A Ga atom (with a share of the trapped electrons; neighbours O at 1.87, 1.91 and 1.98 Å; nearest metal In at 2.70 Å; 1.52 Å from the defect) at an O vacancy (charge 0; the missing O was bonded to 1 In, 1 Ga and 1 Zn; nearest metals Ga at 1.5 Å, In at 1.9 Å, Zn at 3.0 Å, Zn at 3.4 Å and Zn at 3.7 Å) in amorphous InGaZnO4 of low density (5.24 g/cm³) was studied in LAK ΔSCF on r²SCAN geometries (remark: not checked against measurements; a learned potential made the glass), where its core-level Ga 2p binding-energy shift (relative to its element's mean in the defect-free film) equals -0.13 eV.